With PBEsol+DMFT, we obtain for the (010) MnRh3Pt surface (P21/m, No. 11) (3.8 Å thin film) (remark: not the ground state) a largest screened d-shell local moment in the paramagnetic phase of 4.038 μ_B and a largest instantaneous d-shell moment m_inst of 4.128 μ_B.
With DFT-r2SCAN, we obtain for the (010) SrPb4Se5 surface (Immm, No. 71) (6.1 Å thin film) a mean nearest-neighbour (NN) spacing of 2.843 Å, a distance between the top and bottom atomic planes of the slab of 3.167 Å and a shortest nearest-neighbor distance of 2.790 Å.
With DFT-PBEsol, we obtain for PtSnSe (Pca21) a bulk modulus K of 123 GPa.
Calculations on the (11-20) Ti2NbMoC4 surface (R-3m, No. 166) (7.7 Å thin film) with DFT-PBEsol yield a density of states N(E) averaged over approximately E_F ± 0.2 eV of 0.433 states/eV per atom.